r²SCAN gives wolframite-type FeVO4 (P2/c) (remark: not the ground state; doubtful) a conduction-band effective mass of 1.50 m₀.